Simulation summary

MACE-MPA-0 (machine-learned potential) run on IrPtRu3Si5 (P4mm, tetragonal) (remark: without LO-TO splitting) finished: ω_max(Γ) = 399 cm-1